Within DFT-PBEsol, BiPS4 [I-4] is found to have a Hill shear modulus of 13.24 GPa, a Hill Young's modulus EH of 35.74 GPa, a C11 of 69.77 GPa, a C12 of 42.17 GPa and a C13 of 32.30 GPa.

Within MACE-MPA-0 (machine-learned potential), Ag5CuSn2 [Pmm2] is found to have a Hill shear modulus of 17.93 GPa and a Hill Young's modulus EH of 49.46 GPa.

1T-SnSe2 [P-3m1] was studied in vdW-DF-cx, where its Hill shear modulus equals 17.92 GPa, its Hill Young's modulus EH equals 46.17 GPa, its C11 equals 99.91 GPa, its C12 equals 28.59 GPa, its C13 equals 23.74 GPa and its C33 equals 31.27 GPa.

Within PET-OMat-S (machine-learned potential), ordered Ga0.5Al0.5P [R3m] is found to have a Hill shear modulus of 48.60 GPa, a Hill Young's modulus EH of 120.8 GPa, a C11 of 151.8 GPa, a C12 of 46.36 GPa, a C13 of 37.08 GPa and a C33 of 160.8 GPa.

Within PET-OMAD-S (machine-learned potential), Cd3HgS4 [P-43m] (on the lattice of Cd3HgSe4) is found to have a Hill shear modulus of 18.82 GPa, a Hill Young's modulus EH of 47.21 GPa, a C11 of 48.11 GPa, a C12 of 24.00 GPa, a C44 of 25.37 GPa and a Hill-averaged Poisson ratio of 0.254.

When Al (Fm-3m) is measured, the shear modulus is 26 GPa (typical value), the Young's modulus is 69 GPa (293 K), the C11 is 107 GPa (single crystal, 300 K), the C12 is 61.3 GPa (cubic, single crystal, 298 K), the C44 is 29 GPa (fcc, single crystal) and the Poisson's ratio is 0.34 (pure, soft). alpha-Al was studied in PET-MAD-S 1.6 (machine-learned potential), where its Hill shear modulus equals 31.25 GPa, its Hill Young's modulus EH equals 83.36 GPa, its C11 equals 115.2 GPa, its C12 equals 67.52 GPa, its C44 equals 37.45 GPa and its Hill-averaged Poisson ratio equals 0.334.

Within GFN1-xTB (tight binding), Pb5STe4 [I4/mmm] is found to have a Hill shear modulus of 43.82 GPa, a Hill Young's modulus EH of 113.6 GPa, a C11 of 140.8 GPa, a C12 of 119.0 GPa, a C13 of 3.99 GPa and a C33 of 304.5 GPa.

Within PET-OMat-S (machine-learned potential), TiBiSc2O6 [R3] is found to have a Hill shear modulus of 45.43 GPa, a Hill Young's modulus EH of 122.2 GPa, a C11 of 226.0 GPa, a C12 of 125.6 GPa, a C13 of 100.5 GPa and a C33 of 135.7 GPa.

Within GFN1-xTB (tight binding), ordered AlP0.5As0.5 [F-43m] is found to have a Hill shear modulus of 33.35 GPa, a Hill Young's modulus EH of 86.15 GPa, a highest zone-center phonon frequency of the computed cell of 388.3 cm⁻¹ and an energy per atom referenced to the R3m atomic arrangement of 0.215 meV atom⁻¹.

Within PET-OMAD-S (machine-learned potential), Ge3STe2 [I4/mmm] is found to have a Hill shear modulus of 34.02 GPa, a Hill Young's modulus EH of 84.45 GPa, a C11 of 94.04 GPa, a C12 of 58.01 GPa, a C13 of 6.82 GPa and a C33 of 158.3 GPa.

NaLaZr2O6 [P4/mmm] (at 12 GPa) was studied in DFT-PBE, where its Hill shear modulus equals 74.06 GPa, its Hill Young's modulus EH equals 198.4 GPa, its C11 equals 361.9 GPa, its C12 equals 94.68 GPa and its C13 equals 137.9 GPa.

Within DFT-PBE, Zn2NiO3 [P-3m1] is found to have a Hill shear modulus of 62.78 GPa, a Hill Young's modulus EH of 168.0 GPa, a C11 of 264.1 GPa, a C12 of 134.9 GPa, a C13 of 123.9 GPa and a C33 of 265.8 GPa.

Within SevenNet-0 (machine-learned potential), Sr2SnZrO6 [Pmm2] is found to have a Hill shear modulus of 67.89 GPa and a Hill Young's modulus EH of 174.7 GPa.

ordered Zn0.75Cd0.25Te [P-43m] was studied in DFT (LDA), where its Hill shear modulus equals 19.78 GPa, its Hill Young's modulus EH equals 52.76 GPa, its C11 equals 70.01 GPa, its C12 equals 44.31 GPa and its C44 equals 26.41 GPa.

Within PET-OMat-S (machine-learned potential), Ba2FeNiO6 [P4/mmm] is found to have a Hill shear modulus of 57.11 GPa, a Hill Young's modulus EH of 144.7 GPa, a C11 of 181.6 GPa, a C12 of 74.40 GPa, a C13 of 69.20 GPa and a C33 of 147.9 GPa.

CsCl-type LaHg [Pm-3m] was studied in MACE-MPA-0 (machine-learned potential), where its Hill shear modulus equals 14.85 GPa, its Hill Young's modulus EH equals 40.36 GPa, its C11 equals 60.21 GPa, its C12 equals 41.32 GPa, its C44 equals 20.11 GPa and its Hill-averaged Poisson ratio equals 0.359.